{"formula": "BaSrF2Br2", "sg": "R-3m, no. 166", "xc": "PET-MAD-S 1.6 (machine-learned potential)", "energy of formation [eV/atom]": -3.2}